The Si_B–V_N pair in zincblende boron nitride (charge -1, spin 1/2, about C1 symmetry, nucleus: B with 3 N at 1.54 to 1.61 Å and 1 Si at 2.02 Å, 2.7 Å from the atom with the most spin) was studied in hybrid DFT (HSE06) (remark: in a test radical the isotropic part was over 25% off the all-electron value), where its a_iso(¹¹B) equals 54.9 MHz and its A_dip(¹¹B) (A∥ = A_iso + 2A_dip) equals 7.66 MHz.